initially pristine wurtzite ZnO(10-10) with HCl adsorbed at 0.7 nm⁻², reaction HCl(g) → HCl(surface, split or whole), 1.34 nm² cell / (RPA+rSE)@PBEsol//r²SCAN+rVV10 (remark: not checked against measurements) / mean ΔE_rxn from zero up to this coverage: -2.01 eV
hexagonal moly disilicide, As substitutional on Si / DD-RSH-CAM (remark: a further charge may be stable; this method missed its lab check) / highest stable defect charge state: 1 e / lowest thermodynamically stable charge state: 0.00 e
gas-phase reaction XeF2 → XeF + F / a collision-limit estimate on ωB97M(2)//PBE0-D3(BJ) (remark: not checked against measurements) / upper-limit estimate of log10(k∞ / s⁻¹) at T = 200 °C: -8.4 / upper-limit estimate of log10(k∞ / s⁻¹) at T = 300 °C: -3.9 / upper-limit estimate of log10(k∞ / s⁻¹) at T = 400 °C: -0.7
a-InGaZnO4 at a low density of 5.24 g/cm³, O atom (bonded to 2 Ga and 1 Zn; 3.13 Å from the defect) at an O vacancy (charge 0; the missing O was bonded to 2 Ga and 1 Zn; nearest metals Ga at 1.6 Å, Ga at 1.7 Å, Zn at 2.6 Å, Ga at 3.3 Å and Zn at 3.5 Å) / r²SCAN (remark: such values missed their lab check; a learned potential made the glass) / C_Q (e²qQ/h) of ¹⁷O: 5.46 MHz / EFG asymmetry parameter η: 0.26
excess In atom in non-crystalline Al2O3, charge +1, mean over cells' lowest sites / r²SCAN (remark: this method missed its lab check; a learned potential made the glass) / NN distance around In: 2.31 Å
single water molecule incorporated molecularly or as two hydroxyl groups in amorphous indium gallium zinc oxide (In:Ga:Zn = 1:3:6), at a site beside a void where it rests at charge 0 as two hydroxyls, with O bonded to Zn at 1.96 Å, Zn at 2.01 Å, Zn at 2.08 Å, and O bonded to Zn at 1.96 Å, Zn at 1.97 Å / HISS (remark: a learned potential made the glass; not checked against measurements, and a related check on crystals missed; one site in one model) / reaction energy for dissociation of the molecule into two hydroxyls: -0.60 eV
a free-standing (101) film of 6 cation layers cut from rutile (P42/mnm) SnO2, with 1 HCl taken up on each face per 27 Å² cell / r²SCAN on r²SCAN+rVV10 geometries (remark: not checked against measurements; sensitive to the arrangement of H) / size of the vacuum-level shift from one face to the other: 0.00 eV
atomic Cl adsorbed on Mo(110), with half a layer of O in threefold hollows (2×1), coverage 0.89 per nm² / r²SCAN+rVV10 / surface deformation energy: 0.19 eV / adsorbate-surface interaction energy E_int at the adsorbed geometry: -4.16 eV / nonlocal vdW term of the adsorption energy: -0.21 eV / zero-point energy change upon adsorption (ΔZPE): 0.04 eV / harmonic wavenumber of the highest-frequency adsorbate mode: 295 cm^-1
gas-phase dissociative ionization e⁻ + Ni(dmamp)2 → Ni(dmamp) + dmamp⁺ (rearranged) + 2 e⁻, dmamp: 1-dimethylamino-2-methyl-2-propoxo / PBE0-D3(BJ)//ωB97X-D3(BJ) (remark: not checked against measurements) / reaction threshold energy from thermochemistry at 0 K: 9.11 eV
wurtzite Al0.75Sc0.25N with Y on 16.7% of the cation sites, (0001) film at -2% biaxial strain, one quasi-random Al28Sc12Y8N48 cell, single domain / r²SCAN (remark: not checked against measurements) / e33 piezoelectric coefficient: 1.91 C/m2 / e31 piezoelectric coefficient: -0.77 C/m2 / e15 piezoelectric coefficient: -0.46 C/m2 / effective piezoelectric stress coefficient e31,f of a clamped film: -1.85 C/m2
clean, 2×1-reconstructed (001) face of silicon, band of the symmetric Si-H stretch of SiH2 bonded to Si (one mode per cell) at the reacting site after the step Si2H6(g) → Si2H5* + H* (at the two atoms of one dimer (bare Si and bare Si)), 2.4 nm² cell / r²SCAN+rVV10 (remark: the product may have lower forms) / mean internuclear distance r of the bonds taking part in the stretch: 1.484 Å / longitudinal interatomic force constant (Cartesian IFC) of the bond: 16.7 eV/Å²
aqueous conversion of [Al(C4H5O6)(H2O)4]²⁺ (octahedral, singlet, ligand bound by 1 alcohol OH and 1 carboxyl O, protonated at alcohol O, carboxyl O and coordinated alcohol O) to [Al(C4H5O6)(H2O)5]²⁺ (octahedral, singlet, ligand bound by 1 carboxyl O, protonated at alcohol O ×2 and carboxyl O), balanced by liquid water; ligand, in any protonation state: L-tartrate / LC-ωPBE-D3(BJ)/SMD//B3LYP-D4 with no outer waters (remark: not checked against measurements) / ΔG° at 25 °C: 1.9 kJ/mol
reaction Al(CH3)* → Al* + CH3* on Al-terminated Al3Ta(110) / rev-vdW-DF2 (remark: this method missed its lab check) / ETS − EIS, with the adsorbed reactant as initial state: 0.55 eV
reaction H2* → 2 H* on Ru(0001) precovered with 0.6 cymene per nm², 1.59 nm² cell, cymene: p-cymene / rev-vdW-DF2 / breaking H–H bond length in the transition state: 1.15 Å / TS imaginary mode frequency with a frozen slab (absolute value): 711 cm^-1 / Q_ads^TS (Bader, net): -0.13 e
alpha-trisilicon tetranitride, S substitutional on N, on the 6c site with 3 Si neighbours at a mean 1.73 Å, in the growth that favours it most, with chemical potentials relative to the elements of -1.14 eV for S and -2.23 eV for N / r²SCAN with HSE06 band edges (remark: not converged with the cell's size; an unsure finite-size correction; not checked against measurements) / formation energy at the VBM for charge state -3: 19.03 eV / formation energy at the VBM for charge state -4: 25.35 eV / formation energy at the VBM for charge state -5: 32.04 eV
heavily molybdenum-doped ZnO (P63mc, 2.78% of the zinc replaced, 1.2×10²¹ dopant atoms/cm³), periodic array of neutral dopants, at the undoped r2SCAN lattice, site symmetry 3m, no spin-orbit coupling / TASK on r²SCAN geometries (remark: not checked against measurements; dopant states pin the Fermi level, so the carrier count is an estimate) / mean energy of the lowest minority-spin Mo d level in the conduction band (above the valence band edge): 4.20 eV / bottom of the lowest minority-spin Mo d level in the conduction band (above the valence band edge): 4.13 eV / top of the lowest minority-spin Mo d level in the conduction band (above the valence band edge): 4.44 eV / filling of the lowest minority-spin Mo d level in the conduction band: 0.0 % / share on Mo of the lowest minority-spin Mo d level in the conduction band: 75 %